Simulation summary

Q: What does HSE06-D3(BJ)//r2SCAN+rVV10 give for the reaction N-H* + In(acac)3 → N-In(acac)2* + Hacac (first ligand exchange) on β-Si3N4(0001) slab with 6.0 NH2 and 6.0 NH surface sites per nm² (simulation cell of area 1.50 nm²) (remark: r2SCAN+rVV10 missed its lab check on barriers; a higher saddle may lie on the way; no saddle was found)?
A: The activation energy from the adsorbed state is 1.62 eV and the overall energy barrier including desorption (largest rise from any state to a subsequent one) is 1.62 eV.

Task: estimate the r2SCAN molecular dynamics result for one impact of a neutral 25 eV Ar atom on fluorinated monoclinic HfO2(-111) at a coverage of 18.3 F nm⁻² (incidence at 75° to the normal, projectile path 0.66 Å from F raised 1.8 Å above the top and 1.29 Å from F raised 1.0 Å above the top, 0 K slab, depths from the highest atom of the host, negative above it) (remark: one trajectory, not a mean).
Answer: projectile kinetic energy at 1.2 fs 25.02 eV, projectile kinetic energy at 7.1 fs 24.98 eV, projectile kinetic energy at 13 fs 24.87 eV, projectile kinetic energy at 18.9 fs 24.77 eV, projectile kinetic energy at 24.9 fs 24.83 eV and projectile kinetic energy at 30.8 fs 24.92 eV

Q: What does r2SCAN+rVV10 give for the (011) surface of non-polar orthorhombic (Pbcn) Hf0.5Zr0.5O2 (Δμ(H2O) of -1.5 eV w.r.t. an isolated water molecule at 0 K, minimum-energy termination located) (remark: not checked against measurements)?
A: The areal density of H2O is 5.2 H2O per nm².

Q: What does HISS give for a N–Li defect pair (N_O–Li_i) in alpha-quartz SiO2 (total magnetic moment 1 μB for q = +1 and 0 μB for q = 0) (remark: such values missed their lab check)?
A: The free-to-bound emission linewidth at 0 K (electron capture in charge state +1) is 0.73 eV and the luminescence band width at 0 K for capture of a hole by the defect with charge 0 is 0.73 eV.

Task: estimate the binary-encounter-Bethe (BEB) theory on Hartree-Fock orbitals with an ωB97M-V threshold result for gaseous Nb(CF3)Cl4 (name: tetrachloro(trifluoromethyl)niobium) (remark: not checked against measurements).
Answer: total EI cross section (12 eV) 0.0969 Å², total EI cross section (15 eV) 1.03 Å², total EI cross section (20 eV) 4.79 Å², total EI cross section (30 eV) 10.9 Å², total EI cross section (50 eV) 16.6 Å² and total EI cross section (70 eV) 18.4 Å²

Task: estimate the DFT-r2SCAN result for Cr on Ti's site in tetragonal SrTiO3 (I4/mcm) (net spin 2 μB at charge 0 and 3 μB at charge -1) (remark: the carrier changes its orbital on the way; depends on the cell's size; may include a distortion of the host itself; such barriers missed their lab check, and real ones can be far lower).
Answer: ΔEb for electron capture, q = 0 (classical, from potential energy curves along the configuration coordinate) 0.05 eV, Marcus-theory energy barrier to electron capture, initial charge 0 0.06 eV and Eb (Marcus), hole capture, q = -1 0.00 eV

Task: estimate the binary-encounter-Bethe (BEB) theory on G0W0 levels//ωB97X-D3(BJ) result for gaseous Mn(CO)5 (name: pentacarbonylmanganese) (remark: not checked against measurements).
Answer: total EI cross section (50 eV) 16.1 Å², total EI cross section (70 eV) 18.1 Å², total EI cross section (100 eV) 18.7 Å², total EI cross section (200 eV) 16.4 Å², total EI cross section (500 eV) 10.4 Å² and total EI cross section (1000 eV) 6.54 Å²

Q: What does transition-state theory on PBEsol with r2SCAN+rVV10's prefactor give for a single Ir adatom at a close-packed step of W(110) (remark: the same calculation in r2SCAN+rVV10 missed its lab check on barriers)?
A: The adatom jump rate per path on the terrace at 25 °C is 1.8e-05 s⁻¹ and the adatom jump rate per path on the terrace at 100 °C is 0.041 s⁻¹.

Task: estimate the DFT-r2SCAN result for amorphous gallium zinc oxide (Ga:Zn = 1:5 in atomic ratio) with interstitial oxygen (at a site where it rests at charge 0 as a peroxide ion, with O bonded to Ga at 1.93 Å, Zn at 2.03 Å, Zn at 2.18 Å, and O bonded to Zn at 2.07 Å, Ga at 2.25 Å, Fermi level at the conduction band minimum, against ½O2) (remark: a learned potential made the glass; not checked against measurements, and a related check on crystals missed; one site in one model; includes a lasting rearrangement of the glass).
Answer: formation energy at charge -2 -1.24 eV

Q: What does a mean-field microkinetic model on rev-vdW-DF2 (worse than guessing on published processes) give for thermal ALD of HfSi on Si-terminated HfSi(210) (axes b < c < a) from HfF4, then SiH3N(CH3)2 (doses: 10 Pa for 2 s then 100 Pa for 10 s, with 5 s purges) (remark: this model missed its lab check; saturation is unsure, as dense layers rebuild the surface; no growth of HfSi, with solid SiC favoured; that may be false, as this functional puts deposition too far uphill)?
A: The net Hf atom uptake per ALD cycle at 300 °C is 0.00 atoms/nm² and the net Si atom uptake per ALD cycle at 300 °C is 0.00 atoms/nm².

Task: estimate the r2SCAN+rVV10 result for the band of the symmetric stretch of H bonded to Ru and Si (mixed with the antisymmetric stretch of H bonded to Ru and Si; one mode per cell) at the reacting site after the step Si-H* + Ru(EtCp)(dmpd) → Si-Ru(EtCp)* + Hdmpd (dmpd = 2,4-dimethylpentadienyl) on Si(100)-(2×1), with one H on each dimer atom (1.2 nm² cell) (remark: not checked against measurements; the product may have lower forms).
Answer: infrared intensity per cell for polarization perpendicular to the surface 8.9 km/mol

Q: What does rev-vdW-DF2 give for a PtSSe (S-Pt-Se from the bottom) on PtSe2 bilayer midway between AbC AcB and AbC BaC stacking (site letters run upward, cations lowercase and anions uppercase, layers constrained to equal in-plane lattice constants) (remark: not checked against measurements)?
A: The electrostatic potential difference (vacuum above minus vacuum below) is 465.2 mV.

Q: What does RPBE give for Si diffusion along the Σ13 (510)[001] symmetric tilt grain boundary in fcc Al (remark: the same calculation in r2SCAN missed its lab check; may depend on the cell's width)?
A: The [001] diffusion activation energy, migration plus any defect formation is 0.31 eV, the change in diffusion activation energy from bulk to boundary (direction of lowest activation energy) is -0.81 eV and the activation energy in the easiest direction minus the bulk value, plus the segregation energy is -1.14 eV.

Task: estimate the PBEsol on HSE06 geometries result for a Be–Li defect pair (Be_Al–Li_Al) in AlN (charge -1, spin 1, about C1 symmetry, nucleus: Be with 4 N at 1.78 to 1.84 Å, part of the defect, 1.78 Å from the atom with the most spin).
Answer: A_iso(⁹Be) 1.71 MHz, ⁹Be dipolar HFC constant A_dip (A∥ = A_iso + 2A_dip) -0.41 MHz, e²qQ/h (⁹Be) 0.25 MHz and site spin magnetisation (Voronoi-cell integration) -0.002 electrons

Q: What does HSE06 band edges on the r2SCAN+rVV10 line-up give for a shorted capacitor of tetragonal (P4mm) BaTiO3 (001) between Ru(0001) electrodes (11 cation planes thick, ending in TiO2, hcp Ru strained to fit the film, abrupt single-domain model) (remark: this method missed its lab check; carriers spilled into the film in r2SCAN+rVV10, so barriers and fields reflect a pinned band edge, not the interface)?
A: The φBn at the interface where P points from the electrode into the film is 0.43 eV, the electron injection barrier at the electrode to which the polarization points is 0.11 eV, the hole barrier Φh at the interface with negative bound polarization charge is 2.87 eV and the p-type Schottky barrier with polarisation pointing towards the interface is 3.19 eV.

Task: estimate the DFT-r2SCAN result for an In atom (bonded to 5 O; to 6 O without the defect; 2.75 Å from the defect) at two interstitial H from a split H2 (charge 0; as one H on metal and a hydroxyl; the metals nearest to either H are Zn at 1.6 Å, Zn at 1.7 Å, Zn at 2.5 Å, Zn at 2.5 Å and In at 2.7 Å) in amorphous In-Zn oxide (In:Zn = 1:3) (remark: not checked against measurements; a learned potential made the glass; includes a lasting rearrangement of the glass; with the core hole its sign may differ).
Answer: In 1s BE shift (initial state only) vs. mean In BE of the defect-free film -0.04 eV and ΔEB(In 1s, initial state) with respect to the same site in the defect-free cell -0.11 eV

Task: estimate the vdW-DF2 result for ZrCl4 adsorbed on bare TaC(100) (coverage 0.78 per nm², intact) (remark: the same calculation in r2SCAN+rVV10 missed its lab check).
Answer: adsorption energy E_ads (negative = exothermic) -2.92 eV

Q: What does DFT-r2SCAN give for a Ga atom (bonded to 4 O; 2.38 Å from the defect) at an O vacancy holding two H (charge +2; as one H on metal and a hydroxyl; the missing O was bonded to 2 Ga and 1 Zn; nearest metals Ga at 1.7 Å, Zn at 2.1 Å, Ga at 2.9 Å, Ga at 3.1 Å and Zn at 3.3 Å) in In-Ga-Zn oxide (amorphous, 1:2:1 metal atomic ratio) (remark: such values missed their lab check; a learned potential made the glass; includes a lasting rearrangement of the glass)?
A: The nuclear quadrupole coupling constant C_Q of ⁷¹Ga is -15.1 MHz and the EFG tensor asymmetry is 0.32.

Task: estimate the HSE06 ΔSCF on r2SCAN geometries result for a Ga atom (neighbours O at 1.84, 1.93, 1.96 and 1.98 Å; H at 1.71 Å; nearest metal Ga at 2.66 Å; 1.71 Å from the defect) at interstitial H (charge -1; as H on metal; nearest metals Ga at 1.7 Å, Ga at 1.8 Å, Ga at 2.7 Å, Ga at 3.2 Å and Ga at 3.2 Å) in amorphous In-Ga oxide (In:Ga = 1:5) (remark: not checked against measurements; a learned potential made the glass; usually not the lowest form at this charge; without the cell's charged background, about 0.2 eV higher per unit of positive charge).
Answer: Ga 2p core-level binding energy shift relative to the Ga average in the defect-free film -0.34 eV

Q: What does HSE06 on r2SCAN geometries give for a Ga atom (bonded to 5 O; 2.52 Å from the defect) at interstitial H (charge -1; as H on metal; nearest metals Ga at 1.6 Å, Ga at 2.1 Å, Ga at 2.5 Å, Ga at 3.0 Å and Ga at 3.7 Å) in amorphous Ga-Zn oxide (Ga:Zn = 5:1) (remark: such values missed their lab check; a learned potential made the glass; usually not the lowest form at this charge; includes a lasting rearrangement of the glass)?
A: The nuclear quadrupole coupling constant C_Q of ⁷¹Ga is -12.8 MHz.

Q: What does DFT (LDA) give for Pca2₁ HfO2 with 6.25% Er on cation sites, compensated by vacancies on 1.56% of O sites ((111) film, -2% biaxial strain, one Hf30Er2O63 SQS, lowest-barrier unconstrained switching path found, 32 f.u.) (remark: not checked against measurements)?
A: The ferroelectric switching barrier is 35.3 meV per formula unit.

Q: What does ωB97M-V//ωB97X-D3(BJ) give for gaseous SeMe(tBu) (name: (tert-butyl)(methyl)selenium)?
A: The Se 4p character of the orbital vacated on vertical ionization is 92 %, the H 1s character of the orbital vacated on vertical ionization is 5 % and the rms radius of the hole orbital for vertical ionization is 1.6 Å.

Task: estimate the rev-vdW-DF2 result for the reaction Ru(CH2CHCHCH2)(PhEt)* → Ru(CH2CHCHCH)(PhEt)* + H* on Ru(10-15) precovered with 5.9 CO per nm² (1.69 nm² cell, PhEt: ethylbenzene) (remark: this method missed its lab check on clean surfaces' barriers).
Answer: coverage-induced shift of the transition-state energy from its clean-surface value, both relative to the gas phase 0.45 eV

Task: estimate the PW6B95-D3(BJ)//ωB97X-D3(BJ) result for the gas-phase protolysis Sn(CH3)2I2 + HI → Sn(CH3)I3 + CH4.
Answer: 298 K reaction enthalpy -122.6 kJ mol⁻¹

Q: What does RPBE//rev-vdW-DF2 give for the reaction MoH(Cp)* → Mo(Cp)* + H* on Si-terminated Mo5Si3(110)?
A: The transition-state energy relative to the adsorbed reactant is 0.08 eV.

Task: estimate the PBEsol on rescaled r2SCAN geometries result for a freestanding 1.75-nm-thick (001)-oriented thin film of orthorhombic TiSi (Pnma) (28-atomic-layer slab, Si/Ti-terminated on both sides with an as-cut spacing of 1.13 Å to the next Si/Ti layer, transport along [100] at 300 K) (remark: not checked against measurements).
Answer: ballistic Landauer conductance per width 5.03 G₀/nm, ballistic Landauer conductance per cross-sectional area G/A 0.224 ×10¹⁵ S/m², specific ballistic conductance (G/A) divided by its bulk value 0.884 and conductivity relative to bulk at the same constant relaxation time 0.439

Q: What does PBEsol ΔSCF on r2SCAN+rVV10 geometries give for a surface Si atom (bonded to 3 Ge, and to Al of the adsorbate; level with the adsorbate-free surface's top heavy atom) beside the adsorbed product of the step Si-H* + AlMe3 → Si-AlMe2* + CH4 on Si0.5Ge0.5(100)-(2×1), with one H on each dimer atom (coverage 0.82 per nm²) (remark: its lab check passed, but had no case like this; one random arrangement of the alloy; the product may have lower forms)?
A: The Si 2p3/2 core ionization energy (relative to the vacuum level of the surface with no adsorbate, calibrated using one experimental peak) is 103.84 eV and the Si 2p3/2 chemical shift referenced to the substrate's own Si 2p3/2 line is -0.25 eV.

Task: estimate the r2SCAN on r2SCAN+rVV10 geometries result for a free-standing (10-10) film of 6 cation layers cut from wurtzite (P63mc) AlN (3×2 cell, bare, doped with 1 Lu for Al per 92 Å² cell, dopants in the outermost cation layer) (remark: not checked against measurements).
Answer: solution energy (taking up rock-salt LuN and giving off wurtzite AlN) 0.050 eV per Lu and doping-induced change in the vacuum level difference (dopant-side surface minus opposite surface) -0.73 eV

Q: What does binary-encounter-Bethe (BEB) theory on G0W0 levels//ωB97X-D3(BJ) give for gaseous MoSCl3 (name: trichlorosulfidomolybdenum) (remark: not checked against measurements)?
A: The Maxwellian electron-impact ionization rate coefficient at Te = 2 eV is 4.6e-16 m³/s, the Maxwellian electron-impact ionization rate coefficient at Te = 3 eV is 4e-15 m³/s, the Maxwellian electron-impact ionization rate coefficient at Te = 5 eV is 2.7e-14 m³/s and the Maxwellian electron-impact ionization rate coefficient at Te = 10 eV is 1.4e-13 m³/s.

Q: What does DFT-PBEsol give for the band of the C-H stretch of CH3 bonded to Al and Mo (the higher in wavenumber of 2 such; one mode per cell) at the reacting site after the step AlHMe2 → AlMe2* + H* on Mo(110) with no preadsorbed species (simulation cell of 1.1 nm²) (remark: the product may have lower forms)?
A: The average bond length for the stretching mode is 1.105 Å.

Task: estimate the DFT-r2SCAN result for substitutional Sr on the Al site (Sr_Al) in CuAu-ordered Ga0.5Al0.5As (atomically ordered alloy).
Answer: number of unpaired spins in charge state 0 1 and number of unpaired spins in charge state -1 0.0

Task: estimate the LAK on r2SCAN geometries result for a Zn atom (bonded to 4 O; 3.60 Å from the defect) at interstitial H (charge +1; as a hydroxyl; nearest metals Ga at 2.4 Å, Zn at 2.6 Å, Ga at 2.7 Å, Zn at 2.9 Å and Ga at 3.1 Å) in amorphous Ga-Zn mixed oxide with a molar Ga-to-Zn ratio of 1:1 (remark: such values missed their lab check; a learned potential made the glass).
Answer: ⁶⁷Zn NQCC (C_Q) -20.6 MHz